Computed values

We ran PBEsol on La2Ni3PtSi4 (P-4m2) and found that its electronic DOS in a window of about ±0.4 eV centered on the Fermi energy is 0.560 states/eV per atom. When AsCa2CdSb (Cmc2_1) is calculated with PBEsol, the bulk modulus K is 43 GPa. When neutral v(V) (6-fold site) in Ni4Si4V3 (Immm) (calculated in a cell of 33 atoms) is calculated with LDA, the electronic DOS in a window of about ±0.4 eV centered on the Fermi energy is 0.821 states/eV per atom and the largest local magnetic moment (spin contribution) is 0.000 μB. When neutral V(Hg) (site 1 of 3) in Hg4Se3Te (Pmn2_1) (calculated in a cell of 32 atoms) is calculated with sX-LDA (remark: doubtful), the total spin magnetic moment of the cell is 2 μB. When AuGeLaZn2 (I4mm) is calculated with r2SCAN, the unit cell dimension a is 4.260 Å and the lattice constant c is 11.11 Å. We ran mBEEF on O(N) (site 3 of 6) in CN6Ta5W2 (P3m1) (4.17% O doping) and found that its electronic DOS in a window of about ±0.4 eV centered on the Fermi energy is 0.290 states/eV per atom. When a Fe2MnNi2Pd(110) slab (P4/mmm) (3.7 Å thin film) is calculated with r2SCAN+rVV10, the electronic DOS in a window of about ±0.2 eV centered on the Fermi energy is 0.609 states/eV per atom and the largest local magnetic moment (spin contribution) is 4.088 μB. When Os substituting for Fe in Ba3RuFe2O9 (P-3m1) (1 in 4) is calculated with r2SCAN+rVV10, the substitution energy E_sub is 0.64 eV. We ran r2SCAN on Hf4SbAs2P (P-6m2) and found that its unit cell dimension a is 3.807 Å, its lattice constant c is 12.92 Å, its volumetric mass density is 10.40 g/cc, its mean nearest-neighbor separation is 2.687 Å and its minimum nearest-neighbour distance is 2.638 Å. When Rb2S4Sn2Sr (C2/m) is calculated with PET-OMAD-S (machine-learned potential), the atomic volume is 29.5 Å³/atom. When Ti2MoGe2 (P4/mbm) is calculated with LDA, the calculated electronic band gap is 0.00 eV. We ran PBEsol on the (110) surface of Y2ZnAl (Fm-3m) (7.5 Å film) and found that its workfunction is 3.73 eV. When a TaV5W6(001) slab (Immm) (19.6 Å thin film) is calculated with r2SCAN+SOC, the workfunction is 4.87 eV. When a HgSeTeZn(11-20) slab (P3m1) (6.4 Å thin film) is calculated with HSE06, the valence band maximum below the vacuum level is 5.88 eV. We ran SG4 on a Co2Hf3Rh(100) slab (Cmmm) (9.0 Å thin film) and found that its electronic DOS in a window of about ±0.2 eV centered on the Fermi energy is 0.685 states/eV per atom. We ran AM05 on an Ag2CaMg5(100) slab (Immm) (7.2 Å thin film) and found that its calculated electronic band gap is 0.00 eV. We ran r2SCAN on a neutral Rh vacancy in ScRhCu2 (P4/mmm) (32-atom cell, from the pure elements) and found that its formation enthalpy is 2.47 eV. When the (10-10) surface of Zr3CoAl3Sn2 (P-62m) (18.1 Å film) is calculated with r2SCAN, the mean nearest-neighbor separation is 2.610 Å, the geometric slab thickness excluding atomic radii is 16.54 Å and the minimum nearest-neighbour distance is 2.463 Å. We ran r2SCAN on a PdScSi(11-20) slab (P-6m2) (6.3 Å thin film) (remark: doubtful: the cells may differ in a second way, such as a distortion that only some of them made, so their differences needn't come from the stated change) and found that its minimum nearest-neighbour distance is 2.398 Å. When Te substituting for Cl (site 3 of 4) in SrCl4 (P-1) (1 in 24) is calculated with HSE06 (remark: doubtful), the calculated largest gap near EF is 1.575 eV. When a Cu3Ni4Ti(100) slab (I4/mmm) (7.3 Å thin film) is calculated with r2SCAN, the mean nearest-neighbor separation is 2.425 Å, the geometric slab thickness excluding atomic radii is 5.699 Å and the minimum nearest-neighbour distance is 2.360 Å. We ran PBEsol on C8N4H24BrCl (P2_1) and found that its calculated electronic band gap is 4.88 eV. We ran HSE06 on neutral V(P) (site 3 of 4) in Al5P4Sb (Cm) (calculated in a cell of 50 atoms) and found that its average displacement of first-nearest-neighbor atoms away from the defect site is -0.146 Å and its maximum change in position of a host atom is 0.593 Å. When an InN2Sc(100) slab (Pmma) (11.3 Å thin film) is calculated with vdW-DF-cx (remark: doubtful: it includes the strain energy of another functional's geometry), the surface formation energy is 2.34 J m⁻². When the (10-10) surface of SrMgSe2 (R-3m) (9.5 Å film) is calculated with HSE06 (remark: doubtful: the cells may differ in a second way, such as a distortion that only some of them made, so their differences needn't come from the stated change), the valence band maximum below the vacuum level is 4.88 eV. When Cu2Ga2S2Se3Zn (Cm) is calculated with MACE-MPA-0 (machine-learned potential), the formation energy is -0.56 eV atom⁻¹. We ran r2SCAN on Hf2Nb2CN2 (Imm2) and found that its unit cell dimension a is 4.480 Å, its unit-cell edge length b is 4.484 Å, its lattice constant c is 8.957 Å, its volumetric mass density is 10.76 g/cc, its mean nearest-neighbor separation is 2.176 Å and its minimum nearest-neighbour distance is 2.126 Å. We ran r2SCAN on the (110) surface of Fe2Co2Ni (I4mm) (3.5 Å film) and found that its mean nearest-neighbor separation is 2.407 Å, its geometric slab thickness excluding atomic radii is 1.946 Å and its minimum nearest-neighbour distance is 2.347 Å. When La3N3Ni2PSb (Cmcm) is calculated with vdW-DF2 (remark: doubtful: it includes the strain energy of another functional's geometry), the formation energy is -0.93 eV atom⁻¹. When a CuNbRu(110) slab (I4mm) (11.4 Å thin film) is calculated with r2SCAN+D3(BJ)-ATM, the electronic DOS in a window of about ±0.2 eV centered on the Fermi energy is 0.587 states/eV per atom. When AgAuHgO4 (P-1) is calculated with HSE06, the calculated electronic band gap is 1.80 eV. We ran PBEsol on AgHfSc (Pnma) (remark: without LO-TO splitting) and found that its highest phonon wavenumber at q = 0 (without LO–TO splitting) is 223 cm⁻¹.